Computed values

HfO2, recoiling O atom, monoclinic baddeleyite structure, axes a < b < c, β = 99°, bonded to 3 Hf, 192-atom cell at 0 K, kicked along [-1 -0.35 0.36], 68° from pointing at a bonded neighbour, on a line that passes 0.8 Å from the Hf atom 3.5 Å ahead by r2SCAN molecular dynamics -> maximum displacement of the primary knock-on atom after a recoil of 11.9 eV 2.04 angstrom, maximum displacement of the primary knock-on atom after a recoil of 14.3 eV 2.16 angstrom, maximum displacement of the primary knock-on atom after a recoil of 17.2 eV 2.28 angstrom, maximum displacement of the primary knock-on atom after a recoil of 20.6 eV 2.40 angstrom, maximum displacement of the primary knock-on atom after a recoil of 24.8 eV 2.57 angstrom, maximum displacement of the primary knock-on atom after a recoil of 29.7 eV 2.82 angstrom
cubic Ge1 Si1 in F-43m, Ge primary knock-on atom (PKA), 144-atom simulation box at 0 K, 4 bonded Si neighbours, knock-on along [1 0.08 0.09] at 55° to the direction towards one of them, Si atom 4.4 Å forward along the recoil axis and 1.4 Å off it by r2SCAN molecular dynamics -> maximum displacement of the primary knock-on atom after a recoil of 18.8 eV 4.31 angstrom, maximum displacement of the primary knock-on atom after a recoil of 20.6 eV 5.96 angstrom
C in Fd-3m, recoiling C atom, bonded to 4 C, 184-atom cell at 0 K, kicked about 3° off [111], 3° from pointing at a bonded neighbour, on a line that passes 0.1 Å from the C atom 1.5 Å ahead by r2SCAN molecular dynamics -> maximum displacement of the primary knock-on atom after a recoil of 11.9 eV 0.56 angstrom, maximum displacement of the primary knock-on atom after a recoil of 17.2 eV 0.63 angstrom, maximum displacement of the primary knock-on atom after a recoil of 24.8 eV 0.71 angstrom, maximum displacement of the primary knock-on atom after a recoil of 29.7 eV 0.75 angstrom, maximum displacement of the primary knock-on atom after a recoil of 32.6 eV 0.78 angstrom, maximum displacement of the primary knock-on atom after a recoil of 35.7 eV 0.80 angstrom